With spin-polarized r²SCAN+rVV10 on geometries relaxed without spin, we obtain for the short-circuited TiN(111)/wz-Al$_{0.67}$Sc$_{0.33}$N(0001)/TiN(111) heterostructure with each electrode terminated by its Ti plane (8 cation planes thick, ordered alloy with zigzag chains of the rarer cation, rock-salt TiN strained to fit the film, single domain, with 1/3 N added for each outermost cation at its top interface, polarized toward the top interface) (remark: the same calculation in HSE06 missed its lab check; the electrode is strained by up to 5.6%) an electron SBH at the interface on the tail side of the polarization vector of 0.67 eV, a conduction-band offset from the electrode Fermi level (P toward the interface) of 1.62 eV, a hole Schottky barrier height with polarization pointing away from the interface of 2.70 eV and a hole Schottky barrier height with polarization pointing toward the interface of 1.74 eV. With PBEsol with a finer k-mesh on r²SCAN+rVV10 geometries, we obtain for FE Hf$_{0.5}$Zr$_{0.5}$O$_2$(001) (Pca2_1) between (001)-oriented nickel plates with no voltage across them (film thickness 8 cation planes, chemically ordered alloy, face-centered cubic nickel strained in-plane to match the film, atomically sharp interfaces, single-domain state, P measured from cubic fluorite) (remark: the same calculation in HSE06 missed its lab check) an electron SBH at the interface on the tail side of the polarization vector of 1.83 eV, a conduction-band offset from the electrode Fermi level (P toward the interface) of 1.99 eV, a hole Schottky barrier height with polarization pointing away from the interface of 2.21 eV and a hole Schottky barrier height with polarization pointing toward the interface of 2.05 eV. Calculations on a short-circuited NiAl/BaTiO$_3$/NiAl (001) heterostructure with Ni-terminated NiAl and with BaTiO$_3$ in the tetragonal P4mm phase (16 cation planes thick, ending in TiO2 below and BaO above, CsCl-type NiAl strained to fit the film, abrupt single-domain model, polarized toward the top interface) with PBEsol on r²SCAN+rVV10 geometries (remark: the same calculation in HSE06 missed its lab check; a band edge is near the Fermi level in r2SCAN+rVV10, so carriers may spill into the film) yield an electron SBH at the interface on the tail side of the polarization vector of 0.18 eV, a conduction-band offset from the electrode Fermi level (P toward the interface) of 0.17 eV, a hole Schottky barrier height with polarization pointing away from the interface of 1.64 eV and a hole Schottky barrier height with polarization pointing toward the interface of 1.66 eV. Calculations on a short-circuited Ir(111)/wurtzite Al$_{0.67}$Sc$_{0.33}$N(0001)/Ir(111) capacitor (film: 8 cation layers, single domain, alloy ordering: zigzag minority-cation chains, electrodes: FCC Ir strained to film, interfaces: abrupt) with self-consistent HSE06 on r²SCAN+rVV10 geometries (remark: the same calculation in HSE06 missed its lab check; a hybrid is unreliable in the metal) yield an electron SBH at the interface on the tail side of the polarization vector of 2.17 eV, a conduction-band offset from the electrode Fermi level (P toward the interface) of 2.55 eV, a hole Schottky barrier height with polarization pointing away from the interface of 2.06 eV and a hole Schottky barrier height with polarization pointing toward the interface of 1.69 eV. Calculations on the short-circuited NbN(111)/wz-Al$_{0.67}$Sc$_{0.33}$N(0001)/NbN(111) heterostructure with each electrode terminated by its N plane (8 cation layers thick, ordered alloy with minority cations in zigzag chains, rock-salt NbN strained to match the film, abrupt interfaces, single domain) with RPBE on r²SCAN+rVV10 geometries (remark: the same calculation in HSE06 missed its lab check; the electrode is strained by up to 5.0%; an electrode reconstructed) yield an electron SBH at the interface on the tail side of the polarization vector of 1.49 eV, a conduction-band offset from the electrode Fermi level (P toward the interface) of 1.37 eV, a hole Schottky barrier height with polarization pointing away from the interface of 1.50 eV and a hole Schottky barrier height with polarization pointing toward the interface of 1.62 eV. Calculations on a shorted capacitor of polar (Pca21) Hf0.5Zr0.5O2 (001) between Mo(110) electrodes (8 cation planes thick, ordered alloy, bcc Mo strained to fit the film, abrupt single-domain model, polarization counted from cubic fluorite, with 1/6 O added for each outermost cation at its top interface, polarized toward the top interface) with PBEsol with a finer k-mesh on r²SCAN+rVV10 geometries (remark: the same calculation in HSE06 missed its lab check) yield an electron SBH at the interface on the tail side of the polarization vector of 1.42 eV, a conduction-band offset from the electrode Fermi level (P toward the interface) of 1.31 eV, a hole Schottky barrier height with polarization pointing away from the interface of 2.63 eV and a hole Schottky barrier height with polarization pointing toward the interface of 2.73 eV. Calculations on a shorted capacitor of polar (Pca21) ZrO2 (111) between Ti(0001) electrodes (6 cation planes thick, hcp Ti strained to fit the film, single domain, polarization counted from cubic fluorite) with spin-polarized r²SCAN+rVV10 on geometries relaxed without spin (remark: the same calculation in HSE06 missed its lab check; the electrode is strained by up to 7.4%; an electrode reconstructed; an interface reacted) yield an electron SBH at the interface on the tail side of the polarization vector of 0.88 eV, a conduction-band offset from the electrode Fermi level (P toward the interface) of 0.99 eV, a hole Schottky barrier height with polarization pointing away from the interface of 3.49 eV and a hole Schottky barrier height with polarization pointing toward the interface of 3.38 eV. Calculations on a shorted capacitor of polar (Pca21) Hf0.5Zr0.5O2 (001) on Ti-ended TiN(111) and under W(110) (8 cation planes thick, ordered alloy, rock-salt TiN and bcc W strained to fit the film, abrupt single-domain model, polarization counted from cubic fluorite, polarized away from the top interface) with LDA on r²SCAN+rVV10 geometries (remark: the same calculation in HSE06 missed its lab check; the film became distorted at an interface) yield an electron SBH at the interface on the tail side of the polarization vector of 1.06 eV, a conduction-band offset from the electrode Fermi level (P toward the interface) of 0.38 eV, a hole Schottky barrier height with polarization pointing away from the interface of 2.88 eV and a hole Schottky barrier height with polarization pointing toward the interface of 3.57 eV.